DFT results

211 MAX phase AlCNb2 by PET-MAD-S 1.6 (machine-learned potential) => volume 14.5 Å³ per atom